First-principles data

DFT-r2SCAN run on a-Al2O3–crystalline Mo3TiN4 interface (remark: a learned potential made the glass; this method failed its lab check) finished: EWF = 3.671 eV
DFT-r2SCAN run on a-HfO2–crystalline Al3Ta interface, interfacial oxygen 4.5 nm⁻² (remark: a learned potential made the glass; this method failed its lab check) finished: EWF = 3.687 eV
DFT-r2SCAN run on a-Al2O3–OsTa interface (remark: a learned potential made the glass; this method failed a lab check: effective work function on HfO₂) finished: EWF = 4.000 eV
DFT-r2SCAN run on a-Al2O3–crystalline MoAlN2 interface, interfacial oxygen 7 nm⁻² (remark: a learned potential made the glass; this method failed its lab check) finished: EWF = 5.444 eV
DFT-r2SCAN run on a-SiO2–Co3W interface (remark: a learned potential made the glass) finished: EWF = 4.174 eV, vacuum work function of the electrode cleaved from the insulator = 4.393 eV, unrelaxed interfacial separation energy per unit area = 1.024 J/m²
DFT-r2SCAN run on a-ZrO2–largely disordered Tl3Pt interface, interfacial oxygen 7 nm⁻² (remark: a learned potential made the glass; this method failed its lab check) finished: EWF = 5.560 eV
DFT-r2SCAN run on a-SiO2–Pt3Sb interface (remark: a learned potential made the glass) finished: EWF = 4.755 eV, vacuum work function of the electrode cleaved from the insulator = 4.700 eV, unrelaxed interfacial separation energy per unit area = 0.057 J/m²
DFT-r2SCAN run on a-ZrO2–Nb3Sb interface (remark: a learned potential made the glass; this method failed a lab check: effective work function on HfO₂) finished: EWF = 4.031 eV
DFT-r2SCAN run on a-HfO2–Ni3Cr interface (remark: a learned potential made the glass; this method failed a lab check: effective work function on HfO₂) finished: EWF = 4.265 eV
DFT-r2SCAN run on a-Al2O3–crystalline Zr interface, interfacial oxygen 7 nm⁻² (remark: a learned potential made the glass; this method failed its lab check) finished: EWF = 3.472 eV
DFT-r2SCAN run on a-HfO2–Mo3Zn interface (remark: a learned potential made the glass; this method failed a lab check: effective work function on HfO₂) finished: EWF = 3.927 eV
DFT-r2SCAN run on a-HfO2–largely disordered BePt interface, interfacial oxygen 7 nm⁻² (remark: a learned potential made the glass; this method failed its lab check) finished: EWF = 5.147 eV
DFT-r2SCAN run on a-ZrO2–crystalline Mo3HfN4 interface, interfacial oxygen 4.5 nm⁻² (remark: a learned potential made the glass; this method failed its lab check) finished: EWF = 4.779 eV
DFT-r2SCAN run on crystalline W3Ni on amorphous ZrO2 with 7 O/nm² between them (remark: a learned potential made the glass; this method failed its lab check) finished: EWF = 4.549 eV
DFT-r2SCAN run on W3Os on amorphous SiO2 (remark: a learned potential made the glass) finished: EWF = 4.253 eV, vacuum work function of the electrode cleaved from the insulator = 4.359 eV
DFT-r2SCAN run on crystalline CdMo on amorphous HfSiO4 with 4.5 O/nm² between them (remark: a learned potential made the glass; this method failed its lab check) finished: EWF = 4.752 eV
DFT-r2SCAN run on largely disordered Lu3Ta on amorphous HfO2 with 2 O/nm² between them (remark: a learned potential made the glass; this method failed its lab check) finished: EWF = 3.505 eV
DFT-r2SCAN run on crystalline Ti3Mo on amorphous HfO2 with 7 O/nm² between them (remark: a learned potential made the glass; this method failed its lab check) finished: EWF = 3.603 eV
DFT-r2SCAN run on a-Al2O3–largely disordered PtY interface, interfacial oxygen 2 nm⁻² (remark: a learned potential made the glass; this method failed its lab check) finished: EWF = 3.229 eV
DFT-r2SCAN run on a-HfO2–largely disordered Al3Pt interface, interfacial oxygen 7 nm⁻² (remark: a learned potential made the glass; this method failed its lab check) finished: EWF = 3.439 eV
DFT-r2SCAN run on a-SiO2–Sr interface (remark: a learned potential made the glass) finished: EWF = 2.784 eV, vacuum work function of the electrode cleaved from the insulator = 2.555 eV
DFT-r2SCAN run on V3Co on amorphous ZrO2 (remark: a learned potential made the glass; this method failed a lab check: effective work function on HfO₂) finished: EWF = 3.963 eV
DFT-r2SCAN run on a-Al2O3–Sb3Al interface (remark: a learned potential made the glass; this method failed a lab check: effective work function on HfO₂) finished: EWF = 4.303 eV
DFT-r2SCAN run on a-ZrO2–crystalline MoN interface (remark: a learned potential made the glass; this method failed its lab check) finished: EWF = 4.374 eV